{"compound": "trigonal Al2AsSb", "space_group": "P3m1, trigonal", "system": "-3% biaxial strain in the (0001) plane, other dimensions held", "method": "WC", "strain-induced change in total energy [meV atom⁻¹]": 23.28, "mean biaxial stress (tension positive) [GPa]": -5.092}
{"compound": "In2PAs", "space_group": "P3m1", "method": "PET-OMAD-S+D3(BJ) (machine-learned potential)", "second-order elastic constant C44 [GPa]": 23.37, "Poisson's ratio (Voigt–Reuss–Hill average)": 0.315, "Vickers hardness predicted by an empirical model [GPa]": 4.072, "isotropic aggregate V_P [km/s]": 4.320, "v_t (polycrystal) [km/s]": 2.243, "Debye temperature from elastic constants [K]": 252.3}
{"compound": "monoclinic Ge3Si7", "space_group": "Cm, monoclinic", "system": "-1% biaxial strain in the (100) plane", "method": "DFT (LDA)", "effective mass of electrons [m_0]": 0.27}
{"compound": "tetragonal KLaNb2O6", "space_group": "P4/mmm, tetragonal", "method": "SevenNet-l3i5 (machine-learned potential)", "formation energy from the elements [eV atom⁻¹]": -2.7}